[PBEsol] rhombohedral InAlPBi in R3m: ΔEf = -0.08 eV atom⁻¹
[BLYP] BiSbSn2O7 in Imma (remark: doubtful: it includes the strain energy of another functional's geometry): ΔEf = -1.31 eV atom⁻¹
[MACE-MPA-0 (machine-learned potential)] trigonal TiSn3O8 in P3m1: ΔEf = -1.83 eV atom⁻¹
[PET-OMAD-S (machine-learned potential)] orthorhombic ordered W0.5Mo0.5Te2 in Pmn2_1, two-dimensional structure, 1-layer slab (remark: doubtful: it includes the strain energy of another functional's geometry): ΔEf = -0.14 eV atom⁻¹
[SCAN] NaCl-type SnSe: ΔEf = -0.37 eV atom⁻¹; vs expt.: SnSe (Pnma): formation enthalpy = -94.1 kJ/mol (298 K)
[PBEsol] orthorhombic TiNiSi in Pnma (remark: doubtful: it includes the strain energy of another functional's geometry): ΔEf = -0.91 eV atom⁻¹
[PBEsol] monoclinic ordered Sc0.75In0.25N in P2/c: ΔEf = -1.50 eV atom⁻¹
[PBEsol] tetragonal ordered SnPbSe0.5S1.5 in I4/mmm: ΔEf = -0.49 eV atom⁻¹